Simulation summary

With r2SCAN, we obtain for rutile GeO2:Ti (P42/mnm) with Ti_Ge on 4.17% of Ge sites, 1.5×10²¹ cm⁻³ (regularly spaced neutral dopants, constrained to the pristine r2SCAN cell) (remark: not checked against measurements) a mean linear eigenstrain of the cell of 0.182 %, a c-axis strain εc for an unconstrained cell of 0.166 %, an in-plane lattice strain (⊥ c) on relaxing the cell of 0.190 %, a fractional lattice constant change divided by dopant number density of 1.22 Å³ and a computed ΔEg from dopant-induced strain only of -0.073 eV.

Calculations on hexagonal MoS2 (2H, P63/mmc) with 12.5% Ti occupancy of the Mo site (2.3×10²¹ Ti atoms/cm³) (regular array of neutral impurities in a bulk layered crystal clamped at its undoped r2SCAN+rVV10 lattice) with r²SCAN+rVV10 (remark: not checked against measurements) yield a mean linear eigenstrain of the cell of 0.033 %, a c-axis strain εc for an unconstrained cell of -1.507 %, an in-plane lattice strain (⊥ c) on relaxing the cell of 0.803 %, a fractional lattice constant change divided by dopant number density of 0.14 Å³ and a computed ΔEg from dopant-induced strain only of -0.095 eV.

With r2SCAN, we obtain for hexagonal SiC (4H, P6₃mc) containing 7.6×10²⁰ Mn atoms/cm³ in place of 1.56% of the Si atoms (periodic array of neutral dopants, site beside 4 C (quasi-cubic), at the undoped r2SCAN lattice, site symmetry 3m) (remark: not checked against measurements; another form is close in energy, and other methods may prefer it) a mean linear eigenstrain of the cell of 0.076 %, a c-axis strain εc for an unconstrained cell of -0.001 %, an in-plane lattice strain (⊥ c) on relaxing the cell of 0.114 %, a fractional lattice constant change divided by dopant number density of 1.00 Å³ and a computed ΔEg from dopant-induced strain only of 0.006 eV.

With r2SCAN, we obtain for the 3C polytype of SiC (F-43m) in which titanium substitutes for 1.56% of the silicon atoms (7.6×10²⁰ dopants per cm³) (regularly spaced neutral dopants, constrained to the pristine r2SCAN cell) (remark: not checked against measurements) a mean linear eigenstrain of the cell of 0.137 %, a fractional lattice constant change divided by dopant number density of 1.82 Å³ and a computed ΔEg from dopant-induced strain only of 0.003 eV.